r²SCAN gives MnK₂S₂ [Ibam, no. 72] (remark: not the ground state) a net magnetic moment μ of 1.00 Bohr magnetons per atom.